Task: estimate the r²SCAN molecular dynamics result for the recoil ejection of AlCl from the surface of chlorinated α-Al2O3(0001), with 5.1 terminal Cl and 5.1 bridging OH per nm² (kick along the outward normal to the group fragment of 1 Al and 1 Cl as a whole, which has 3 Al-O bonds to the surface and whose Al lies 2.09 Å below the highest atom, 1.37 nm² cell at 0 K, one trajectory after a recoil of 20.64 eV).
Answer: magnetic moment within the fragment of 1 Al and 1 Cl's atomic spheres (at 65.26 fs) 0.45 μB